compound; symmetry; case; method; WF [eV]
V4N3 (vanadium nitride); -; (100) surface slab, film thickness ~8 Å; BEEF-vdW; 3.75
Ag2Cu3; P4/mmm; (100) surface, 6.9 Å film; PBEsol; 4.35
orthorhombic Ni6GaAl5 intermetallic; Cmmm; (010) surface plane, film 6.1 angstroms in thickness; PBEsol; 4.76
Nb3S4; P-3m1; sheet, 2 layers; HSE03; 5.80
tetragonal Ba2NiO4 (barium nickel oxide); I4/mmm; (001) surface plane, film 6.4 angstroms in thickness; PBEsol; 3.04
NbMn2S6; -; As substituting for S (next to 1 Mn and 2 Nb) in a sheet, 1 in 18; MS-B86bl; 5.32
rhombohedral PdNi3 intermetallic; R-3m; (10-10) surface plane, film 5.2 angstroms in thickness; PBEsol; 4.87
tetragonal La2Rh2In intermetallic; P4/mbm; (100) surface plane, film 11.4 angstroms in thickness; r2SCAN; 2.45
MgRh2Ni; I-4m2; (100) surface, 5.6 Å film; r2SCAN; 4.45
ScZrSe (scandium zirconium selenide); -; (101) surface slab, thickness: approx. 10 Å, indexing: ordered cell, substitution: Y for outermost Sc; r2SCAN; 3.25
cubic W3Cr intermetallic; Fm-3m; (110) surface plane, film 6.5 angstroms in thickness; r²SCAN+rVV10; 5.00
tetragonal Ni4Cu3Al intermetallic; I4/mmm; (100) surface plane, film 5.4 angstroms in thickness; HSE06; 4.76
rhombohedral Sc4PtNi2Au intermetallic; R-3m; (11-20) surface plane, film 9.1 angstroms in thickness; PBEsol; 3.50
Y2Ni2Sn intermetallic; -; (100) surface slab, thickness: approx. 7 Å, indexing: ordered cell, substitution: Ir for outermost Ni; vdW-DF-C09; 2.76
Ag2In3; P4/mbm; (100) surface, 11.2 Å film; r2SCAN; 4.17
trigonal AuPd2InSn2 intermetallic; P-3m1; (11-20) surface plane, film 4.6 angstroms in thickness; r²SCAN+SOC; 4.60